With PBEsol on HSE06 geometries, we obtain for the H<sub>i</sub>–Hf<sub>Y</sub> center in cubic Y<sub>2</sub>O<sub>3</sub> (charge -1, spin 1/2, on the Y site with 6 O at a mean 2.28 Å, about C1 symmetry, nucleus: Y with 6 O at 2.25 to 2.38 Å, 3.8 Å from the atom with the most spin) (remark: hardly checked against measurements for such a metal; the orbital term is left out, and may be large; the isotropic part lacks core polarization) an isotropic part of the ⁸⁹Y hyperfine tensor of -32.7 MHz and an Y-89 axial HFCC b (A∥ = a<sub>iso</sub> + 2b) of -3.00 MHz.